Simulation summary

Q: What does PET-OMAD-S (machine-learned potential) give for RuRh8 [I4/mmm] (+1% biaxial strain in the (001) plane)?
A: The strain energy E_s is 4.250 meV per atom and the average in-plane stress (tensile positive) is 5.049 GPa.

Q: What does PET-MAD-S 1.6 (machine-learned potential) give for intermetallic CaAuBi [P63mc] (biaxially strained by -1.5% in the (0001) plane)?
A: The strain energy E_s is 4.837 meV per atom and the average in-plane stress (tensile positive) is -2.004 GPa.

Task: estimate the PET-OMat-S (machine-learned potential) result for Nb3Mn5Co3Zn [P3m1] (+1.5% uniaxial strain along [0001], other dimensions held).
Answer: strain energy E_s 2.636 meV per atom and uniaxial stress (+ tensile, − compressive) 4.307 GPa

Task: estimate the PET-MAD-S 1.6+D3(BJ) (machine-learned potential) result for ZrSnS2Se2 [P3m1] (biaxially strained by -1.2% in the (0001) plane).
Answer: strain energy E_s 3.083 meV per atom and average in-plane stress (tensile positive) -1.760 GPa

Task: estimate the PET-OMat-S (machine-learned potential) result for ErOF [R-3m] (biaxially strained by +2% in the (0001) plane).
Answer: strain energy E_s 7.881 meV per atom and average in-plane stress (tensile positive) 4.841 GPa

Q: What does SevenNet-0 (machine-learned potential) give for CoNiW2P4 [P-3m1] (+1.5% shear strain between [0001] and [1-100])?
A: The strain energy E_s is 0.830 meV per atom and the σ_shear is 1.318 GPa.

Task: estimate the rVV10 result for CH7P7O4 [Pc] (+2% biaxial strain in (100), no Poisson relaxation).
Answer: strain energy E_s 1.093 meV per atom and average in-plane stress (tensile positive) 0.568 GPa

Task: estimate the r²SCAN result for Ca4Mg4Si3Ge [I4mm] (+1.5% biaxial strain in (001), no Poisson relaxation).
Answer: strain energy E_s 3.730 meV per atom and average in-plane stress (tensile positive) 1.728 GPa

Task: estimate the BEEF-vdW result for β-MoSi2 (biaxially strained by -0.8% in the (10-10) plane).
Answer: strain energy E_s 2.854 meV per atom and average in-plane stress (tensile positive) -4.076 GPa

Task: estimate the PET-OMat-S (machine-learned potential) result for the zinc gallium selenide ZnGa2Se4 [Fd-3m] (uniaxial strain ε = -3% along [110]).
Answer: strain energy E_s 4.328 meV per atom and uniaxial stress (+ tensile, − compressive) -2.073 GPa

Task: estimate the PET-OMAD-S (machine-learned potential) result for the lanthanum lithium cadmium arsenide LaLiCdAs2 [P3m1] (biaxially strained by +0.75% in the (0001) plane).
Answer: strain energy E_s 0.843 meV per atom and average in-plane stress (tensile positive) 0.734 GPa

Task: estimate the SevenNet-0 (machine-learned potential) result for In2GaAs3 [C2/m] (-2% biaxial strain in the (001) plane) (remark: doubtful: this method may have relaxed the cell to another structure than the given one).
Answer: strain energy E_s 5.056 meV per atom and average in-plane stress (tensile positive) -1.805 GPa

Task: estimate the rigid-ion Morse (force field) result for BaTiO3 [Amm2] (+3% shear strain between [010] and [100]) (remark: doubtful).
Answer: strain energy E_s 4.703 meV per atom and σ_shear 3.918 GPa

Q: What does PET-OMat-S (machine-learned potential) give for the hafnium telluride Hf2Te [C2/m] (biaxially strained by +3% in the (001) plane)?
A: The strain energy E_s is 19.65 meV per atom and the average in-plane stress (tensile positive) is 4.022 GPa.

Task: estimate the PET-OMat-S (machine-learned potential) result for intermetallic Sc2HfZr2Co2 [P1] (uniaxial strain ε = +1% along [100]).
Answer: strain energy E_s 0.438 meV per atom and uniaxial stress (+ tensile, − compressive) 0.769 GPa

Q: What does PET-MAD-S 1.6+D3(BJ) (machine-learned potential) give for Cd5Hg2STe6 [Cm] (-2.4% biaxial strain in the (001) plane)?
A: The strain energy E_s is 5.718 meV per atom and the average in-plane stress (tensile positive) is -1.177 GPa.

Q: What does PBEsol give for Sr3SiO [Imma] (biaxially strained by -0.5% in the (100) plane)?
A: The strain energy E_s is 0.493 meV per atom and the average in-plane stress (tensile positive) is -0.602 GPa.

Q: What does PET-MAD-S 1.6 (machine-learned potential) give for the yttrium lead carbide Y3PbC [Pm-3m] (biaxially strained by +1.6% in the (110) plane)?
A: The strain energy E_s is 6.498 meV per atom and the average in-plane stress (tensile positive) is 2.707 GPa.

Q: What does r2SCAN+D3(BJ) give for demicheleite-(Br) (BiSBr) [Pnma] (+3.6% biaxial strain in the (010) plane, other dimensions held)?
A: The strain energy E_s is 8.342 meV per atom and the average in-plane stress (tensile positive) is 1.225 GPa.

Q: What does GFN1-xTB (tight binding) give for the zirconium molybdenum sulfide ZrMo3S8 [Imm2] (biaxially strained by +1% in the (010) plane) (remark: doubtful: it relaxed to a cell whose proportions differ from the given one's by over 8%)?
A: The strain energy E_s is 2.032 meV per atom and the average in-plane stress (tensile positive) is 1.687 GPa.

Q: What does SOGGA11 give for BaGe2As2 [P42mc] (+1.5% shear, axes [001] and [100])?
A: The strain energy E_s is 0.540 meV per atom and the σ_shear is 0.436 GPa.

Task: estimate the MACE-MPA-0 (machine-learned potential) result for HfTi2Se6 [C2/m] (-1.6% biaxial strain in the (001) plane).
Answer: strain energy E_s 2.846 meV per atom and average in-plane stress (tensile positive) -1.170 GPa

Task: estimate the MACE-MPA-0 (machine-learned potential) result for AlGaP2Te4Se4 [P1] (+1% strain along [100], no Poisson relaxation).
Answer: strain energy E_s 0.368 meV per atom and uniaxial stress (+ tensile, − compressive) 0.370 GPa

Q: What does PET-OMat-S (machine-learned potential) give for intermetallic MnAu6Ag2 [C2/m] (biaxially strained by -2.4% in the (100) plane)?
A: The strain energy E_s is 7.962 meV per atom and the average in-plane stress (tensile positive) is -2.920 GPa.